DFT results

With PBEsol on r2SCAN geometries, we obtain for substitutional Ga on the Si sublattice at an anti-phase boundary on (110) in silicon carbide (SiC) (space group F-43m) (after sliding sideways from the ideal structure, charge -1) (remark: not checked against measurements; the reference site may not be converged) a segregation energy (on the site nearest the fault plane, negative if bound) of 0.072 eV and a segregation energy (on the lowest site near the fault, negative if bound) of -0.072 eV.

With HSE06 on r2SCAN geometries (VASP), we obtain for substitutional Sn on the Ga sublattice at an anti-phase boundary on (110) in gallium(III) arsenide (GaAs) (space group F-43m) (after sliding sideways from the ideal structure, charge +1) (remark: not checked against measurements) a segregation energy (on the site nearest the fault plane, negative if bound) of -0.274 eV.

With r2SCAN meta-GGA, we obtain for scandium at a substitutional gallium site at the extrinsic stacking fault on the (0001) plane in gallium(III) nitride (GaN) (space group P63mc) (charge 0) (remark: not checked against measurements) a segregation energy (on the site nearest the fault plane, negative if bound) of 0.109 eV, a segregation energy (on the lowest site near the fault, negative if bound) of 0.018 eV and a change in the fault energy per 1% of sites (estimated for a dilute random solution) of 6.3 mJ/m².

Calculations on Cr_Cu at the (111) CTB in copper (Cu) (space group Fm-3m) with PBEsol on r2SCAN geometries (remark: not checked against measurements) yield a segregation energy (on the site nearest the fault plane, negative if bound) of 0.010 eV and a segregation energy (on the lowest site near the fault, negative if bound) of -0.002 eV.